Calculated properties

1. Y2ZnS4 (space group Fd-3m), electrons: r2SCAN+SOC Seebeck coefficient at 900 K and a carrier concentration of 1e+18 cm⁻³ -470 uV/K, Seebeck coefficient at 900 K and a carrier concentration of 1e+19 cm⁻³ -280 uV/K, Seebeck coefficient at 900 K and a carrier concentration of 1e+20 cm⁻³ -115 uV/K
2. LiZnN (space group F-43m), holes: r2SCAN+SOC (remark: The undoped crystal's own electrons and holes change the coefficient by 10 μV/K or more up to 10¹⁸ per cm³ at 900 K, and the second set's often at heavier doping and lower temperature too. Those values hang on the gap, and on giving electrons and holes the same relaxation time. r2SCAN usually makes a gap too narrow. HSE06 gives these bands a gap of 1.90 eV) Seebeck coefficient at 900 K and a carrier concentration of 1e+18 cm⁻³ 710 uV/K, Seebeck coefficient at 900 K and a carrier concentration of 1e+19 cm⁻³ 560 uV/K, Seebeck coefficient at 900 K and a carrier concentration of 1e+20 cm⁻³ 363 uV/K, Seebeck coefficient at 900 K and a carrier concentration of 1e+21 cm⁻³ 176 uV/K
3. Sr4SnTe5 (space group I4/mmm), holes: r2SCAN+SOC (remark: The undoped crystal's own electrons and holes change the coefficient by 10 μV/K or more up to 10¹⁸ per cm³ at 900 K, and the second set's often at heavier doping and lower temperature too. Those values hang on the gap, and on giving electrons and holes the same relaxation time. r2SCAN usually makes a gap too narrow. HSE06 gives these bands a gap of 1.08 eV) Seebeck coefficient at 900 K and a carrier concentration of 1e+18 cm⁻³ 477 uV/K, Seebeck coefficient at 900 K and a carrier concentration of 1e+19 cm⁻³ 331 uV/K, Seebeck coefficient at 900 K and a carrier concentration of 1e+20 cm⁻³ 164 uV/K, Seebeck coefficient at 900 K and a carrier concentration of 1e+21 cm⁻³ 69 uV/K
4. Ba2MgB6O12 (space group R-3), free carriers (electrons): r2SCAN+SOC Seebeck coefficient at 900 K and a carrier concentration of 1e+18 cm⁻³ -583 uV/K, Seebeck coefficient at 900 K and a carrier concentration of 1e+19 cm⁻³ -387 uV/K, Seebeck coefficient at 900 K and a carrier concentration of 1e+20 cm⁻³ -206 uV/K, Seebeck coefficient at 900 K and a carrier concentration of 1e+21 cm⁻³ -100 uV/K
5. monoclinic silicon arsenide, free carriers (electrons): r2SCAN+SOC (remark: The undoped crystal's own electrons and holes change the coefficient by 10 μV/K or more up to 10¹⁸ per cm³ at 900 K, and the second set's often at heavier doping and lower temperature too. Those values hang on the gap, and on giving electrons and holes the same relaxation time. r2SCAN usually makes a gap too narrow. HSE06 gives these bands a gap of 1.51 eV) Seebeck coefficient at 900 K and a carrier concentration of 1e+18 cm⁻³ -690 uV/K, Seebeck coefficient at 900 K and a carrier concentration of 1e+19 cm⁻³ -503 uV/K, Seebeck coefficient at 900 K and a carrier concentration of 1e+20 cm⁻³ -312 uV/K, Seebeck coefficient at 900 K and a carrier concentration of 1e+21 cm⁻³ -146 uV/K
6. iridium diselenide (space group Pnma), free carriers (electrons): HSE06+SOC Seebeck coefficient at 900 K and a carrier concentration of 1e+18 cm⁻³ 34 uV/K, Seebeck coefficient at 900 K and a carrier concentration of 1e+19 cm⁻³ 34 uV/K, Seebeck coefficient at 900 K and a carrier concentration of 1e+20 cm⁻³ 30 uV/K, Seebeck coefficient at 900 K and a carrier concentration of 1e+21 cm⁻³ -10 uV/K
7. Dy2O2(CN2) (space group P-3m1), valence-band holes: DFT-HSE06 Seebeck coefficient at 900 K and a carrier concentration of 1e+18 cm⁻³ 826 uV/K, Seebeck coefficient at 900 K and a carrier concentration of 1e+19 cm⁻³ 627 uV/K, Seebeck coefficient at 900 K and a carrier concentration of 1e+20 cm⁻³ 429 uV/K, Seebeck coefficient at 900 K and a carrier concentration of 1e+21 cm⁻³ 233 uV/K
8. ordered Mg0.8Cd0.2Te (space group P3m1), valence-band holes: r2SCAN+SOC Seebeck coefficient at 900 K and a carrier concentration of 1e+18 cm⁻³ 545 uV/K, Seebeck coefficient at 900 K and a carrier concentration of 1e+19 cm⁻³ 351 uV/K, Seebeck coefficient at 900 K and a carrier concentration of 1e+20 cm⁻³ 182 uV/K, Seebeck coefficient at 900 K and a carrier concentration of 1e+21 cm⁻³ 84 uV/K
9. KCuHfS3 (space group Cmcm), free carriers (electrons): r2SCAN+SOC (remark: The undoped crystal's own electrons and holes change the coefficient by 10 μV/K or more up to 10¹⁸ per cm³ at 900 K, and the second set's often at heavier doping and lower temperature too. Those values hang on the gap, and on giving electrons and holes the same relaxation time. r2SCAN usually makes a gap too narrow. HSE06 gives these bands a gap of 1.64 eV) Seebeck coefficient at 900 K and a carrier concentration of 1e+18 cm⁻³ -472 uV/K, Seebeck coefficient at 900 K and a carrier concentration of 1e+19 cm⁻³ -517 uV/K, Seebeck coefficient at 900 K and a carrier concentration of 1e+20 cm⁻³ -324 uV/K, Seebeck coefficient at 900 K and a carrier concentration of 1e+21 cm⁻³ -125 uV/K
10. Al(OH)2Br·2H2O (space group C2/c), valence-band holes: r2SCAN+SOC (remark: The holes are so heavy that they may hop rather than move in bands, which the calculation assumes) Seebeck coefficient at 900 K and a carrier concentration of 1e+18 cm⁻³ 865 uV/K, Seebeck coefficient at 900 K and a carrier concentration of 1e+19 cm⁻³ 666 uV/K, Seebeck coefficient at 900 K and a carrier concentration of 1e+20 cm⁻³ 468 uV/K, Seebeck coefficient at 900 K and a carrier concentration of 1e+21 cm⁻³ 270 uV/K
11. RbScCr2O8 (space group C2/m), holes: HSE06+SOC Seebeck coefficient at 900 K and a carrier concentration of 1e+18 cm⁻³ 792 uV/K, Seebeck coefficient at 900 K and a carrier concentration of 1e+19 cm⁻³ 593 uV/K, Seebeck coefficient at 900 K and a carrier concentration of 1e+20 cm⁻³ 395 uV/K, Seebeck coefficient at 900 K and a carrier concentration of 1e+21 cm⁻³ 200 uV/K
12. double perovskite Ba2MgTeO6, free carriers (electrons): r2SCAN+SOC Seebeck coefficient at 900 K and a carrier concentration of 1e+18 cm⁻³ -512 uV/K, Seebeck coefficient at 900 K and a carrier concentration of 1e+19 cm⁻³ -316 uV/K, Seebeck coefficient at 900 K and a carrier concentration of 1e+20 cm⁻³ -139 uV/K
13. Cs3BAs2 (space group C2/c), valence-band holes: HSE06+SOC Seebeck coefficient at 900 K and a carrier concentration of 1e+18 cm⁻³ 780 uV/K, Seebeck coefficient at 900 K and a carrier concentration of 1e+19 cm⁻³ 582 uV/K, Seebeck coefficient at 900 K and a carrier concentration of 1e+20 cm⁻³ 384 uV/K, Seebeck coefficient at 900 K and a carrier concentration of 1e+21 cm⁻³ 186 uV/K
14. AuGa5Te8 (space group C2), valence-band holes: r2SCAN+SOC (remark: The undoped crystal's own electrons and holes change the coefficient by 10 μV/K or more up to 10¹⁸ per cm³ at 300 K, up to 10¹⁹ at 600 K and up to 10²⁰ at 900 K, and the second set's often at heavier doping and lower temperature too. Those values, of which some even have their sign reversed, hang on the gap, and on giving electrons and holes the same relaxation time. r2SCAN usually makes a gap too narrow. HSE06 gives these bands a gap of 0.44 eV) Seebeck coefficient at 900 K and a carrier concentration of 1e+18 cm⁻³ -80 uV/K, Seebeck coefficient at 900 K and a carrier concentration of 1e+19 cm⁻³ -29 uV/K, Seebeck coefficient at 900 K and a carrier concentration of 1e+20 cm⁻³ 194 uV/K, Seebeck coefficient at 900 K and a carrier concentration of 1e+21 cm⁻³ 77 uV/K
15. Sr4ZrN4 (space group P-1), free carriers (electrons): r2SCAN+SOC Seebeck coefficient at 900 K and a carrier concentration of 1e+18 cm⁻³ -524 uV/K, Seebeck coefficient at 900 K and a carrier concentration of 1e+19 cm⁻³ -329 uV/K, Seebeck coefficient at 900 K and a carrier concentration of 1e+20 cm⁻³ -150 uV/K
16. Ba2MgS3 (space group Pnma), free carriers (electrons): r2SCAN+SOC Seebeck coefficient at 900 K and a carrier concentration of 1e+18 cm⁻³ -548 uV/K, Seebeck coefficient at 900 K and a carrier concentration of 1e+19 cm⁻³ -352 uV/K, Seebeck coefficient at 900 K and a carrier concentration of 1e+20 cm⁻³ -167 uV/K